First-principles data

We ran DFT (PBEsol) on tetragonal Ti-Nb-Ag-Al compound TiNbAgAl5 [P4/mmm, #123] and found that its bulk modulus K is 121 GPa.